| formula | space group | case | method | result |
|---|---|---|---|---|
| K$_2$Nb$_2$O$_5$ | P4/mmm | - | r²SCAN | minimum plasma frequency over polarization directions 3.03 eV; planar-surface α$_s$ 58 %; plasmonic quality factor −ε$_1$/ε$_2$ at 633 nm 0.00; optical reflectance for 633 nm light 33 %; luminous transmittance in daylight (10 nm film) 95 %; ΔR between polarizations at 633 nm 83 points |
| Li$_{12}$Zn$_3$Al$_3$Sn$_2$ | R3m | - | r²SCAN | minimum plasma frequency over polarization directions 3.71 eV; planar-surface α$_s$ 35 %; plasmonic quality factor −ε$_1$/ε$_2$ at 800 nm 2.70; optical reflectance for 800 nm light 84 %; luminous transmittance in daylight (10 nm film) 67 %; ΔR between polarizations at 800 nm 7 points |
| Rb$_4$HCl$_2$ | R$\bar{3}$m | - | r²SCAN | minimum plasma frequency over polarization directions 0.01 eV; planar-surface α$_s$ 75 %; plasmonic quality factor −ε$_1$/ε$_2$ at 633 nm 0.00; optical reflectance for 633 nm light 17 %; ΔR between polarizations at 633 nm 49 points |
| D0a Cu$_3$Al | - | - | r²SCAN | minimum plasma frequency over polarization directions 7.58 eV |
| Mg3Sn | I4/mmm | wavelength: 180, thickness: 10 | GGA-PBE | minimum plasma frequency over polarization directions 6.06 eV; first plasmon energy 11.87 eV; lightness index L* 92; width of the photon-energy range with indefinite permittivity 0.00 eV |
| AgCd$_2$TaF$_6$ | P$\bar{3}$1m | - | r²SCAN | minimum plasma frequency over polarization directions 0.11 eV; planar-surface α$_s$ 37 %; plasmonic quality factor −ε$_1$/ε$_2$ at 633 nm 5.48; optical reflectance for 633 nm light 65 %; luminous transmittance in daylight (10 nm film) 93 % |
| Sr$_2$PdSiC$_6$ | R3m | wavelength: 800, thickness: 10 | GGA-PBEsol | minimum plasma frequency over polarization directions 1.07 eV; optical reflectance for 800 nm light 64 %; plasmonic quality factor −ε$_1$/ε$_2$ at 800 nm 0.97; lightness index L* 78; CIE a* 1; CIELAB b* 22 |
| CaZrPt | F-43m | wavelength: 633, thickness: 10 | GGA-PBEsol | minimum plasma frequency over polarization directions 4.10 eV; optical reflectance for 633 nm light 61 %; plasmonic quality factor −ε$_1$/ε$_2$ at 633 nm 0.53; lightness index L* 78; CIE a* 3; CIELAB b* 23 |
| LiScCu$_2$ | Fm$\bar{3}$m | wavelength: 633, thickness: 10 | GGA-PBE | minimum plasma frequency over polarization directions 5.77 eV; optical reflectance for 633 nm light 52 %; plasmonic quality factor −ε$_1$/ε$_2$ at 633 nm 0.62; lightness index L* 74; CIE a* 1; CIELAB b* 0.00 |
| Y$_2$RuH$_2$ | I4/mmm | wavelength: 633, thickness: 10 | GGA-PBE | minimum plasma frequency over polarization directions 2.60 eV; optical reflectance for 633 nm light 54 %; plasmonic quality factor −ε$_1$/ε$_2$ at 633 nm 0.02; lightness index L* 76; CIE a* 0.00; CIELAB b* 17 |
| Mg$_3$HfPd$_4$ | Im$\bar{3}$m | wavelength: 633, thickness: 10 | GGA-PBEsol | minimum plasma frequency over polarization directions 5.59 eV; optical reflectance for 633 nm light 55 %; plasmonic quality factor −ε$_1$/ε$_2$ at 633 nm 0.36; lightness index L* 78; CIE a* 1; CIELAB b* 5 |
| ScMgAu$_2$ | Fm$\bar{3}$m | wavelength: 633, thickness: 10 | GGA-PBEsol | minimum plasma frequency over polarization directions 6.55 eV; middle principal plasma frequency normalised by the highest 1; optical reflectance for 633 nm light 57 %; plasmonic quality factor −ε$_1$/ε$_2$ at 633 nm 0.68; lightness index L* 77; CIE a* 4 |
| Ti$_2$O$_3$F | C2/m | - | r2SCAN+rVV10 | minimum plasma frequency over polarization directions 1.08 eV; planar-surface α$_s$ 69 %; plasmonic quality factor −ε$_1$/ε$_2$ at 633 nm 0.95; optical reflectance for 633 nm light 33 %; ΔR between polarizations at 633 nm 74 points |
| Mg2Pt2Al | I4/mmm | wavelength: 633, thickness: 10 | r²SCAN | minimum plasma frequency over polarization directions 4.38 eV; middle principal plasma frequency normalised by the highest 1; optical reflectance for 633 nm light 58 %; plasmonic quality factor −ε$_1$/ε$_2$ at 633 nm 0.32; lightness index L* 81; CIE a* -3 |
| NaTlI | Cmcm | - | r2SCAN+rVV10 | minimum plasma frequency over polarization directions 0.02 eV; planar-surface α$_s$ 49 %; plasmonic quality factor −ε$_1$/ε$_2$ at 633 nm 0.00; optical reflectance for 633 nm light 44 %; ΔR between polarizations at 633 nm 28 points; luminous transmittance in daylight (10 nm film) 73 % |
| LiInI | Cmcm | - | r2SCAN+rVV10 | minimum plasma frequency over polarization directions 0.06 eV; planar-surface α$_s$ 40 %; plasmonic quality factor −ε$_1$/ε$_2$ at 633 nm 0.00; optical reflectance for 633 nm light 46 %; ΔR between polarizations at 633 nm 28 points; luminous transmittance in daylight (10 nm film) 65 % |
| CaScTaN$_3$ | P3m1 | - | r2SCAN+rVV10 | minimum plasma frequency over polarization directions 2.00 eV; planar-surface α$_s$ 61 %; plasmonic quality factor −ε$_1$/ε$_2$ at 1550 nm 4.26; optical reflectance for 1550 nm light 69 %; luminous transmittance in daylight (10 nm film) 54 %; ΔR between polarizations at 1550 nm 73 points |
| ScHf2Se6 | P-31m | - | r2SCAN+rVV10 | minimum plasma frequency over polarization directions 2.44 eV; planar-surface α$_s$ 67 %; plasmonic quality factor −ε$_1$/ε$_2$ at 633 nm 0.00; optical reflectance for 633 nm light 28 %; luminous transmittance in daylight (200 nm film) 5 %; ΔR between polarizations at 633 nm 2 points |
| Cs$_4$CdC$_{16}$ | P$\bar{3}$m1 | wavelength: 633, thickness: 10 | GGA-PBEsol | minimum plasma frequency over polarization directions 0.65 eV; middle principal plasma frequency normalised by the highest 1; transparency bandwidth above the lowest plasmon energy 0.15 eV; optical reflectance for 633 nm light 35 %; plasmonic quality factor −ε$_1$/ε$_2$ at 633 nm 0.29; lightness index L* 39 |
| KPdH$_4$ | P4/mmm | wavelength: 633, thickness: 10 | r2SCAN+rVV10 | minimum plasma frequency over polarization directions 1.27 eV; transparency bandwidth above the lowest plasmon energy 2.91 eV; optical reflectance for 633 nm light 50 %; plasmonic quality factor −ε$_1$/ε$_2$ at 633 nm 0.22; lightness index L* 70; CIE a* 9 |
| ordered Ba$_{0.5}$Sr$_{1.5}$As | P$\bar{3}$m1 | - | r²SCAN | minimum plasma frequency over polarization directions 0.92 eV; planar-surface α$_s$ 74 %; luminous transmittance in daylight (200 nm film) 1 % |
| Ba$_2$SbF$_2$ | I4/mmm | - | r2SCAN+rVV10 | minimum plasma frequency over polarization directions 0.03 eV; planar-surface α$_s$ 53 %; plasmonic quality factor −ε$_1$/ε$_2$ at 1550 nm 6.19; optical reflectance for 1550 nm light 68 %; luminous transmittance in daylight (10 nm film) 98 %; ΔR between polarizations at 1550 nm 80 points |
| Ba$_3$VPt$_4$ | I$\bar{4}$3m | wavelength: 633, thickness: 10 | r²SCAN | minimum plasma frequency over polarization directions 1.80 eV; optical reflectance for 633 nm light 43 %; plasmonic quality factor −ε$_1$/ε$_2$ at 633 nm 0.00; lightness index L* 73; CIE a* -2; CIELAB b* -1 |
| thallium antimonide | Fm$\bar{3}$m | wavelength: 633, thickness: 10 | r²SCAN | minimum plasma frequency over polarization directions 8.68 eV; optical reflectance for 633 nm light 88 %; plasmonic quality factor −ε$_1$/ε$_2$ at 633 nm 2.48; lightness index L* 96; CIE a* 0.00; CIELAB b* -1 |